Crystal, Symmetry, System, Functional, Remark, Surface energy [J/m2]
V7Cr, I4/mmm, "(100) surface, 10.4 Å film", OFR2, doubtful: it includes the strain energy of another functional's geometry, 2.69
TiVO4, I41md, "(100) surface, 9.7 Å film", DFT-PBEsol, -, 0.60
CsRbCaCl4, I4mm, "(100) facet, 5.3 Å thick layer", DFT-r2SCAN, -, 0.17
Y4SiGeS2, I-4m2, "(100) facet, 8.5 Å thick layer", r²SCAN+SOC, doubtful: it includes the strain energy of another functional's geometry, 0.81
CrAl12, Im-3, "(001) surface, 11.2 Å film", rVV10, doubtful: it includes the strain energy of another functional's geometry, 1.26
CdHg2Zn2S5, R3m, "(11-20) surface, 6.0 Å film", PET-OMat-S (machine-learned potential), -, 0.25
Nb6Cr7, R-3m, "(10-11) facet, 12.5 Å thick layer", DFT-HSE06, doubtful: it includes the strain energy of another functional's geometry, 3.03
CaIrNiP2, I-4m2, "(100) facet, 5.9 Å thick layer", r²SCAN+rVV10, -, 1.31